r2SCAN run on MgSc6SiO12 (R-3), temperature: 300 finished: largest principal value of the r2SCAN BTE lattice thermal conductivity tensor at 300 K = 16.93 W m⁻¹ K⁻¹, mean κ_lat at 300 K with no phonon–isotope scattering (r2SCAN phonon BTE) = 16.85 W m⁻¹ K⁻¹, Γ_4ph/Γ_total of heat-carrying phonons at 300 K (r2SCAN, BTE) = 2.1 %, mean free path above which phonons carry half of the heat at 300 K (Boltzmann transport, r²SCAN) = 60.5 nm, κ_L along a at 300 K (BTE, r2SCAN) = 16.75 W m⁻¹ K⁻¹, lattice thermal cond. κ_latt ∥ b (T = 300 K, r2SCAN, Boltzmann eq.) = 16.75 W m⁻¹ K⁻¹